First-principles data

compound	space group	method	calculated band gap [eV]
HfNb2Cr2N5	Imm2	HSE06	0.0